At the RPBE on rescaled r2SCAN geometries level, a free-standing 0.43 nm thick (111) film of IrAl (Pm-3m) (5 atomic layers, both faces Al-terminated, 300 K, current along [1-21]) (remark: not checked against measurements) shows a ballistic conductance per unit width for a Fermi level shift of -0.2 eV of 5.02 G₀/nm, a ballistic conductance per unit width for a Fermi level shift of -0.1 eV of 4.75 G₀/nm, a ballistic conductance per unit width for a Fermi level shift of +0.1 eV of 3.13 G₀/nm and a ballistic conductance per unit width for a Fermi level shift of +0.2 eV of 2.97 G₀/nm. According to PBEsol on rescaled r2SCAN geometries, an unsupported 1.86-nm-thick nanosheet with (111) faces, made of copper (Cu) (Fm-3m, cubic) (9 atomic layers, with 9 O atoms/nm² adsorbed in an ordered layer on the top face, 300 K, current along [1-21]) (remark: not checked against measurements; functionals differ widely on its moments) has a ballistic conductance per unit width for a Fermi level shift of -0.2 eV of 20.8 G₀/nm, a ballistic conductance per unit width for a Fermi level shift of -0.1 eV of 21.6 G₀/nm, a ballistic conductance per unit width for a Fermi level shift of +0.1 eV of 21.0 G₀/nm and a ballistic conductance per unit width for a Fermi level shift of +0.2 eV of 21.2 G₀/nm. According to DFT-r2SCAN, an unsupported 1.49-nm-thick nanosheet with (001) faces, made of titanium disilicide (TiSi2) (Fddd, orthorhombic) (with a the shortest axis and c the longest, 7 atomic layers, 300 K, current along [100]) (remark: not checked against measurements) has a ballistic conductance per unit width for a Fermi level shift of -0.2 eV of 10.1 G₀/nm, a ballistic conductance per unit width for a Fermi level shift of -0.1 eV of 9.23 G₀/nm, a ballistic conductance per unit width for a Fermi level shift of +0.1 eV of 9.27 G₀/nm and a ballistic conductance per unit width for a Fermi level shift of +0.2 eV of 11.9 G₀/nm. According to RPBE on rescaled r2SCAN geometries, a free-standing 1.37 nm thick (100) film of ZrN (Fm-3m) (6 atomic layers, 300 K, current along [001]) (remark: not checked against measurements) has a ballistic conductance per unit width for a Fermi level shift of -0.2 eV of 15.2 G₀/nm, a ballistic conductance per unit width for a Fermi level shift of -0.1 eV of 15.1 G₀/nm, a ballistic conductance per unit width for a Fermi level shift of +0.1 eV of 15.3 G₀/nm and a ballistic conductance per unit width for a Fermi level shift of +0.2 eV of 16.1 G₀/nm. At the RPBE on rescaled r2SCAN geometries level, an unsupported 0.16-nm-thick nanosheet with (100) faces, made of molybdenum (Mo) (Im-3m, cubic) (1 atomic layer, 300 K, current along [001]) (remark: not checked against measurements; the relaxation wasn't fully converged) shows a width-normalised Sharvin conductance GSh/W of 3.28 G₀/nm, a conductance per unit cross-section in the ballistic limit of 1.60 ×10¹⁵ S/m², a ballistic conductance per unit area relative to bulk of 1.28, an electrical conductivity normalized to the bulk value for the same constant relaxation time of 0.777 and a majority-spin fraction of the ballistic conductance of 70 %. According to PBEsol on rescaled r2SCAN geometries, an unsupported 1.02-nm-thick nanosheet with (100) faces, made of scandium trialuminide (Al3Sc) (Pm-3m, cubic) (5 atomic layers, both faces Al-terminated, with 6 Cl atoms/nm² adsorbed in an ordered layer on the top face, 300 K, current along [010]) (remark: not checked against measurements) has a width-normalised Sharvin conductance GSh/W of 5.31 G₀/nm, a conductance per unit cross-section in the ballistic limit of 0.404 ×10¹⁵ S/m², a ballistic conductance per unit area relative to bulk of 0.691, an electrical conductivity normalized to the bulk value for the same constant relaxation time of 0.549 and a ballistic conductance normalised by that of the bare film for the same transport direction of 0.768. At the RPBE on rescaled r2SCAN geometries level, a free-standing 0.71 nm thick (10-10) film of Os (P63/mmc) (6 atomic layers, both faces Os-terminated and cut 0.79 Å above the next layer, 300 K, current along [0001]) (remark: not checked against measurements; functionals differ widely on its moments) shows a width-normalised Sharvin conductance GSh/W of 13.1 G₀/nm, a conductance per unit cross-section in the ballistic limit of 1.41 ×10¹⁵ S/m², a ballistic conductance per unit area relative to bulk of 0.997 and an electrical conductivity normalized to the bulk value for the same constant relaxation time of 0.480. According to PBEsol on rescaled r2SCAN geometries, an unsupported 1.47-nm-thick nanosheet with (110) faces, made of rhodium aluminide (RhAl) (Pm-3m, cubic) (7 atomic layers, 300 K, current along [1-10]) (remark: not checked against measurements) has a ballistic conductance per unit width for a Fermi level shift of -0.2 eV of 7.11 G₀/nm, a ballistic conductance per unit width for a Fermi level shift of -0.1 eV of 6.78 G₀/nm, a ballistic conductance per unit width for a Fermi level shift of +0.1 eV of 7.13 G₀/nm and a ballistic conductance per unit width for a Fermi level shift of +0.2 eV of 8.36 G₀/nm.